1. cubic V2SnO7 in No. 205, 119Sn Mössbauer resonance: r2SCAN meta-GGA isomer shift against CaSnO3 or SnO2 (Sn) -0.18 mm/s, quadrupole splitting (Sn) 0.03 mm/s, field gradient Vzz (Sn) -0.39 ×10²¹ V/m², field gradient's asymmetry (Sn) 0.00